Calculated properties

Formula  Case  Functional  Remark  Quadrupole coupling C_Q of ¹⁷O [MHz]
low-density a-InGaZnO4 model with ρ = 4.75 g·cm⁻³  O atom (bonded to 1 In and 2 Ga; 3.01 Å from the defect) at an O vacancy holding two H (charge +2; as one H on metal and a hydroxyl; the missing O was bonded to 1 In, 1 Ga and 1 Zn; nearest metals Ga at 1.8 Å, In at 2.1 Å, Zn at 2.6 Å, Ga at 3.1 Å and Zn at 3.8 Å)  HSE06 on r2SCAN geometries  such values missed their lab check; a learned potential made the glass  5.20